- amorphous InGaZnO4 of low density (4.75 g/cm³), O atom (bonded to 2 In and 1 Ga at 1.85 to 2.17 Å), defect-free, quenched sample 8: r2SCAN (remark: such values missed their lab check; a learned potential made the glass) ¹⁷O QCC (C_Q) 5.73 MHz, electric field gradient asymmetry parameter 0.22
- amorphous In-Ga-Zn-O (In:Ga:Zn = 2:1:3), O atom (bonded to 2 In and 1 Ga; 2.88 Å from the defect) at an O vacancy holding one H (charge -1; as H on metal; the missing O was bonded to 2 In, 1 Ga and 1 Zn; nearest metals In at 2.1 Å, Zn at 2.1 Å, Ga at 2.1 Å, In at 2.2 Å and Zn at 3.3 Å): r2SCAN (remark: such values missed their lab check; a learned potential made the glass; metals trap two of the electrons, and in HSE06 such forms are almost never as stable as charge +1; includes a lasting rearrangement of the glass) ¹⁷O QCC (C_Q) -5.32 MHz, electric field gradient asymmetry parameter 0.78
- amorphous In-Ga-Zn-O (In:Ga:Zn = 3:1:1), O atom (bonded to 2 In and 2 Zn; 2.66 Å from the defect) at an O vacancy (charge 0; the missing O was bonded to 1 In and 3 Zn; nearest metals In at 1.2 Å, Zn at 2.0 Å, Zn at 2.4 Å, Zn at 2.8 Å and Zn at 3.3 Å): HSE06 on r2SCAN geometries (remark: such values missed their lab check; a learned potential made the glass) ¹⁷O QCC (C_Q) 4.08 MHz
- amorphous Ga2O3, O atom (bonded to 3 Ga; 2.67 Å from the defect) at an O vacancy holding two H (charge 0; as two H on metals; the missing O was bonded to 3 Ga; nearest metals Ga at 1.6 Å, Ga at 1.8 Å, Ga at 2.7 Å, Ga at 2.8 Å and Ga at 3.4 Å): r2SCAN (remark: such values missed their lab check; a learned potential made the glass) ¹⁷O QCC (C_Q) 4.66 MHz, electric field gradient asymmetry parameter 0.20
- a-In-Ga-O (cation ratio In:Ga = 3:1), O atom (bonded to 2 In and 2 Ga at 1.92 to 2.61 Å), melt-quench model no. 4, without defects: r2SCAN with semicore states (remark: such values missed their lab check; a learned potential made the glass) ¹⁷O QCC (C_Q) -2.12 MHz
- amorphous In-Ga-Zn-O (In:Ga:Zn = 2:1:1), O atom (neighbours In at 2.13 Å (which has 5 O), In at 2.16 Å (5 O), Ga at 2.20 Å (5 O), In at 2.33 Å (5 O); 2.44 Å from the defect) at an O vacancy (charge +2; the missing O was bonded to 4 In; nearest metals In at 2.1 Å, In at 2.5 Å, In at 2.6 Å, In at 2.7 Å and Zn at 3.6 Å): LAK on r2SCAN geometries (remark: such values missed their lab check; a learned potential made the glass) ¹⁷O QCC (C_Q) 3.53 MHz, electric field gradient asymmetry parameter 0.66
- a-In-Ga-O (cation ratio In:Ga = 1:1), O atom (bonded to 1 In and 2 Ga; 3.16 Å from the defect) at an O vacancy (charge +2; the missing O was bonded to 1 In and 2 Ga; nearest metals Ga at 1.9 Å, In at 2.5 Å, Ga at 2.7 Å, In at 3.4 Å and Ga at 3.5 Å): LAK on r2SCAN geometries (remark: such values missed their lab check; a learned potential made the glass; includes a lasting rearrangement of the glass) ¹⁷O QCC (C_Q) 3.94 MHz
- amorphous In-Ga-Zn oxide (In:Ga:Zn = 5:1:6), O atom (bonded to 2 In, 1 Ga and 1 Zn at 1.88 to 2.31 Å), defect-free, quenched sample 4: r2SCAN (remark: such values missed their lab check; a learned potential made the glass) ¹⁷O QCC (C_Q) -2.42 MHz, electric field gradient asymmetry parameter 0.21
- amorphous In-Ga-Zn-O (In:Ga:Zn = 4:1:1), O atom (bonded to 3 In; 2.82 Å from the defect) at an O vacancy holding one H (charge +1; as H on metal; the missing O was bonded to 3 In and 1 Ga; nearest metals In at 2.1 Å, Ga at 2.2 Å, In at 2.3 Å, In at 2.7 Å and Zn at 3.0 Å): LAK on r2SCAN geometries (remark: such values missed their lab check; a learned potential made the glass; the sign means little, as η is near 1) ¹⁷O QCC (C_Q) -3.07 MHz
- amorphous In-Ga-Zn oxide (In:Ga:Zn = 2:2:1), O atom (bonded to 2 In and 1 Zn; 3.34 Å from the defect) at interstitial H (charge -1; as H on metal; nearest metals In at 1.7 Å, In at 3.1 Å, In at 3.2 Å, Ga at 3.4 Å and Ga at 3.5 Å): LAK on r2SCAN geometries (remark: such values missed their lab check; a learned potential made the glass; usually not the lowest form at this charge; includes a lasting rearrangement of the glass) ¹⁷O QCC (C_Q) 4.42 MHz
- a-In-Zn-O (cation ratio In:Zn = 1:3), O atom (bonded to 1 In and 3 Zn; 2.95 Å from the defect) at an O vacancy holding one H (charge -1; as H on metal; the missing O was bonded to 4 Zn; nearest metals Zn at 1.3 Å, Zn at 1.7 Å, Zn at 1.7 Å, Zn at 2.8 Å and In at 3.3 Å): LAK on r2SCAN geometries (remark: such values missed their lab check; a learned potential made the glass; it may ionize in a larger cell; metals trap two of the electrons, and in HSE06 such forms are almost never as stable as charge +1; includes a lasting rearrangement of the glass) ¹⁷O QCC (C_Q) -1.31 MHz
- amorphous In-Ga-Zn-O (In:Ga:Zn = 1:1:2), O atom (bonded to 1 In, 1 Ga and 1 Zn; 3.79 Å from the defect) at interstitial H (charge +1; as a hydroxyl; nearest metals Ga at 2.4 Å, Zn at 2.5 Å, Ga at 3.2 Å, In at 3.3 Å and In at 3.6 Å): r2SCAN (remark: such values missed their lab check; a learned potential made the glass) ¹⁷O QCC (C_Q) 3.91 MHz, electric field gradient asymmetry parameter 0.08